DFT results

Formula & System & Functional & Remark & Result \\
\hline
an S vacancy near the interface of amorphous SiO2 on monolayer MoS2 & 1.5 Å into the monolayer MoS2 from interface 1 & HISS & one site in one model; a nearby site is lower; a lower state of another sort isn't counted; includes a wider rearrangement of the stack; a broken-symmetry spin state; the same calculation in HSE06 missed its lab check & (-1/-2) charge transition level above the VBM of monolayer MoS₂ 2.09 eV \\
interstitial H defect in the near-interface region of an amorphous HfO₂/monolayer MoS₂ stack & 0.2 Å into the amorphous HfO2 from interface 1, bonded to 1 O at charge +1, bonded to 1 Hf at charge -1 & r2SCAN+rVV10 & one site in one model; one charge is only metastable; the same calculation in HSE06 missed its lab check & (+1/-1) charge transition level above the VBM of monolayer MoS₂ 2.29 eV \\